First-principles data

According to HSE06 ΔSCF on r2SCAN geometries, an O atom (of a hydroxyl; neighbours Zn at 1.92 Å (which has 4 O), Zn at 1.93 Å (3 O); H at 0.994 Å; 0.99 Å from the defect) at interstitial H (charge -1; as a hydroxyl; nearest metals Zn at 2.5 Å, Zn at 2.5 Å, Zn at 2.5 Å, Zn at 2.6 Å and Zn at 3.1 Å) in non-crystalline In-Zn oxide of metal composition In:Zn = 1:5 (remark: a learned potential made the glass; it may ionize in a larger cell; metals trap two of the electrons, and in HSE06 such forms are almost never as stable as charge +1; without the cell's charged background, about 0.2 eV higher per unit of positive charge) has a core-level O 1s binding-energy shift (relative to its element's mean in the defect-free film) of 0.23 eV.
According to r2SCAN ΔSCF on r2SCAN+rVV10 geometries, a surface O atom (bonded to O and 5 La; 3.5 Å below the adsorbate-free surface's top heavy atom) beside reacted XeF2 (split into Xe (with no bond to the surface) and 2 × F (on La)) on hydroxylated (0001) surface of hexagonal La2O3 with 10.0 OH groups per nm² (adsorbed at an areal density of 0.83/nm²) (remark: its lab check passed, but had no case like this; one of several forms of this termination; the surface is metastable, as it has a lower form; the substrate's O line converged slowly; other products may be lower; a little less sure, as it converged slowly) has a core-level O 1s binding-energy shift (relative to the substrate's own line) of 3.06 eV and a final-state (screening) part of the O 1s shift (relative to the substrate's own line) of 0.41 eV.
At the PBEsol ΔSCF on HSE06 geometries level, an O atom (bonded to 2 Al at 1.77 to 1.88 Å and 1 Ga at 1.85 Å; 4.7 Å from the defect's centre; 0.5 Å into the amorphous Al2O3 from the interface) at an O vacancy (charge 0; 1.4 Å into the amorphous InGaZn4O7 from the interface) in a stack of a-Al2O3/a-InGaZn4O7 stack (remark: atoms' shifts narrowly missed their lab check; one small model of the interface) shows a core-level O 1s binding-energy shift (relative to the mean line inside the amorphous Al2O3 without the defect) of 0.63 eV, an initial-state part of the O 1s shift (relative to the mean line inside the amorphous Al2O3 without the defect) of 0.95 eV and a final-state (screening) part of the O 1s shift (relative to the mean line inside the amorphous Al2O3 without the defect) of -0.32 eV.
According to r2SCAN ΔSCF on HSE06 geometries, an O atom (bonded to 2 Si at 1.61 to 1.68 Å with an angle of 134°; 3.3 Å from the defect's centre; 0.8 Å into the amorphous SiO2 from the interface) at a Si dangling bond (backed by three Si) (charge -1; 0.5 Å into the Si0.75Ge0.25 from the interface) in a stack of film of SiO2 on (001) Si0.75Ge0.25 fully strained to Si (remark: atoms' shifts narrowly missed their lab check; one small model of the interface; the alloy is an ordered stand-in) has a core-level O 1s binding-energy shift (relative to the mean line inside the amorphous SiO2 without the defect) of -1.69 eV.
According to HSE06 ΔSCF on r2SCAN geometries, an O atom (neighbours Ga at 1.83 Å (which has 4 O), Ga at 1.84 Å (4 O), Zn at 1.94 Å (4 O); 2.25 Å from the defect) at an O vacancy (charge 0; the missing O was bonded to 2 Ga and 1 Zn; nearest metals Ga at 1.4 Å, Ga at 1.7 Å, Zn at 2.3 Å, Ga at 3.1 Å and Ga at 3.1 Å) in non-crystalline Ga-Zn oxide of metal composition Ga:Zn = 2:1 (remark: not checked against measurements; a learned potential made the glass) has a core-level O 1s binding-energy shift (relative to its element's mean in the defect-free film) of 0.31 eV.
According to r2SCAN ΔSCF on r2SCAN+rVV10 geometries, an O atom (in C12H10Co2O6; bonded to C; one of 3 alike) of reacted dicobalt hexacarbonyl tert-butylacetylene (rearranged) on bare monoclinic HfO2(-111) (coverage 0.76 per nm²) (remark: not checked against measurements; other products may be lower; less sure, as electrons probably drifted into a level that the hole pulls down) has a core-level O 1s binding-energy shift (relative to O bonded to C in gaseous CCTBA) of -0.11 eV and a final-state (screening) part of the O 1s shift (relative to O bonded to C in gaseous CCTBA) of -1.00 eV.
At the HSE06 ΔSCF on r2SCAN geometries level, an O atom (neighbours Ga at 1.82 Å (which has 4 O), Ga at 1.84 Å (4 O), Zn at 1.97 Å (4 O)) in amorphous In-Ga-Zn oxide (In:Ga:Zn = 1:3:6) (defect-free, quenched sample 6) (remark: not checked against measurements; a learned potential made the glass) shows a core-level O 1s binding-energy shift (relative to its element's mean in the defect-free film) of 0.72 eV.
At the HSE06 ΔSCF on r2SCAN+rVV10 geometries level, an O atom (bonded to C and Zr; one of 4 alike) of intact adsorbed Zr(OiPr)4 on (101) surface of α-cristobalite SiO2 with a single-silanol density of 4.9 nm⁻² (adsorbed at an areal density of 0.61/nm²) (remark: not checked against measurements; at best metastable, as a reacted form is lower) shows a core-level O 1s binding-energy shift (relative to O bonded to C and Zr in gaseous Zr(OiPr)4) of -0.17 eV.
At the PBEsol ΔSCF on HSE06 geometries level, an O atom (bonded to 2 Si at 1.64 to 1.65 Å with an angle of 136°; 3.5 Å from the defect's centre; 0.2 Å into the amorphous SiO2 from the interface) at a Si dangling bond (backed by three Si, a centre of the Pb family) (charge -1; 0.8 Å into the Si from the interface) in a stack of SiO2/Si(001) interface (remark: atoms' shifts narrowly missed their lab check; one small model of the interface) shows a core-level O 1s binding-energy shift (relative to the mean line inside the amorphous SiO2 without the defect) of -1.61 eV, an initial-state part of the O 1s shift (relative to the mean line inside the amorphous SiO2 without the defect) of -0.34 eV and a final-state (screening) part of the O 1s shift (relative to the mean line inside the amorphous SiO2 without the defect) of -1.27 eV.
At the LAK ΔSCF on r2SCAN geometries level, an O atom (neighbours Ga at 1.85 Å (which has 4 O), In at 2.22 Å (6 O), In at 2.33 Å (6 O), In at 2.38 Å (6 O)) in amorphous In-Ga oxide (In:Ga = 2:1) (defect-free, quenched sample 7) (remark: not checked against measurements; a learned potential made the glass) shows a core-level O 1s binding-energy shift (relative to its element's mean in the defect-free film) of 0.57 eV.
At the PBEsol ΔSCF on r2SCAN+rVV10 geometries level, an O atom (bonded to C; O-C 1.14 Å; one of 3 alike) of intact adsorbed dicobalt hexacarbonyl tert-butylacetylene on pristine (010) facet of Pnma NiSi (smallest lattice constant b) (adsorbed at an areal density of 0.44/nm²) (remark: not checked against measurements; the thin slab distorts; the surface is metastable, as it has a lower form; partly dissociated, with a bond stretched by over 18%; a bond of the surface opens; a charge-transfer final state, so the main line may lie higher) shows a core-level O 1s binding-energy shift (relative to O bonded to C in gaseous CCTBA, after adding the adsorbate-free surface's work function) of -2.02 eV.
At the HSE06 ΔSCF level, an O atom (bonded to 1 Si at 1.64 Å and 2 Hf at 2.26 to 2.33 Å; 2.6 Å from the defect's centre; 1.0 Å into the amorphous HfO2 from the interface) at interstitial H (charge -1; 1.5 Å into the amorphous SiO2 from the interface) in a stack of a-HfO2/a-SiO2 stack (remark: atoms' shifts narrowly missed their lab check; one small model of the interface) shows a core-level O 1s binding-energy shift (relative to the mean line inside the amorphous HfO2 without the defect) of 0.10 eV.